Computed values

formula & space group & functional & volume [Å³/atom] \\
\hline
CrSbS3 & Pnma & DFT-r2SCAN & 20.9 \\